Mo3Cr3B4 [Amm2, #38] by r2SCAN → Mo 4d orbital occupancy per atom 5.1, band center ε_4d − EF of occupied Mo states -3.78 eV, Cr 3d orbital occupancy per atom 5.0, band center ε_3d − EF of occupied Cr states -2.53 eV, B 2p orbital occupancy per atom 2.5, band center ε_2p − EF of occupied B states -4.59 eV
ScCuAuZn [F-43m, #216] by r2SCAN → average partial charge on scandium by Bader partitioning 1.61 e, average partial charge on copper by Bader partitioning -0.44 e, average partial charge on gold by Bader partitioning -1.34 e, average partial charge on zinc by Bader partitioning 0.16 e